Calculated properties

According to PBE0, KMgZnBO₃Br₂ [R3, rhombohedral] has an average volume per atom of 23.1 Å^3/atom. At the HSE06 hybrid DFT level, Cd₄SSe₃ [Pmmm, orthorhombic] shows an average volume per atom of 22.3 Å^3/atom. According to DFT (PBEsol), CsRb₂BiF₆ [R3, rhombohedral] (-0.5% biaxial strain in the (0001) plane) has an average volume per atom of 23.3 Å^3/atom. According to HSE06 hybrid DFT, B2 TiAl [Pm-3m] has an average volume per atom of 15.8 Å^3/atom. According to DFT (PBEsol), CuZnInSe₃ [Cm, monoclinic] has an average volume per atom of 23.5 Å^3/atom. At the HISS level, Pd₇Cd [Fm-3m, cubic] (+2.4% uniaxial strain along [110]) (remark: doubtful) shows an average volume per atom of 15.4 Å^3/atom. According to r2SCAN meta-GGA, ScBi₂SbS₆ [P1, triclinic] (+1.2% uniaxial strain along [001]) has an average volume per atom of 26.6 Å^3/atom. At the MACE-MPA-0 (machine-learned potential) level, Hg₂Sn₂As₃Sb [C2, monoclinic] shows an average volume per atom of 30.9 Å^3/atom.